r²SCAN predicts that Cs-site Ba in Cs2PdHgCl6 (space group #139) (site fraction 1/6) has a unit-cell edge length a of 7.402 angstrom, a cell length c of 10.79 angstrom and a change in average atomic volume of -2.098 %.